Simulation summary

AsBi2InO16Ta4 in P1 by rVV10 (remark: doubtful: it includes the strain energy of another functional's geometry) -> formation energy from the elements -2.4 eV per atom
YInSe3 in R3c by r2SCAN -> formation energy from the elements -1.4 eV per atom
Ag2RhZn4 in I4/mmm by OFR2 -> formation energy from the elements -0.1 eV per atom
SnYZr in P4/nmm by r2SCAN+rVV10 (remark: doubtful: it includes the strain energy of another functional's geometry) -> formation energy from the elements -0.7 eV per atom